{"compound": "monoclinic HfO2", "space_group": "P21/c", "system": "Sr on Hf's site next to interstitial H, charge 0, spin 1/2, about C1 symmetry, nucleus: Hf with 7 O at 1.97 to 2.32 Å, 2.1 Å from the atom with the most spin", "method": "PBEsol on HSE06 geometries", "remark": "this charge is never the stable one; the isotropic part lacks core polarization", "isotropic ¹⁷⁷Hf hyperfine coupling a [MHz]": -15.5, "axial ¹⁷⁷Hf hyperfine coupling b (A∥ = a + 2b) [MHz]": -1.02}